## K6MnGa3O8(OH)4F2 (P1)
hybrid DFT (HSE06) results
theoretical band gap: 1.93 eV

## Li$_2$GeIrO$_6$ (P222$_1$)
hybrid DFT (HSE06) results
theoretical band gap: 1.86 eV